antiperovskite Co3MgC / MACE-MPA-0 (machine-learned potential) (remark: without LO-TO splitting) / highest optical phonon frequency at Γ 472 cm^-1
ordered Sn0.25Si0.75 [Pmn2_1] / PBEsol (remark: doubtful: the gap is so narrow that the bands may be crossed or inverted) / calculated electronic band gap 0.12 eV
ScTiW4 [F-43m] / SevenNet-0 (machine-learned potential) (remark: without LO-TO splitting) / highest optical phonon frequency at Γ 196 cm^-1
CdHgVO4 [Cm] / PBEsol / density of states within about 0.2 eV of the Fermi energy 0.274 states/eV per atom / spin polarization near EF 88.44 % / highest spin moment of any atom 0.716 μ_B